Calculated properties

r2SCAN gives the Ru-N pair (Ru on Cu's site and interstitial N) in Cu (space group Fm-3m) (108-site supercell, 4.08 Å apart, sharing 1 host neighbour, N beside 6 Cu) a relaxation volume change ΔV$_{rel}$ on pairing of 0.0 Å^3, a max. displacement of a matrix atom of 0.16 Å, a Ru Bader charge of -0.26 e, a minimum Ru-Cu distance of 2.51 Å, an off-center displacement of Ru of 0.05 Å and a N Bader charge of -1.20 e.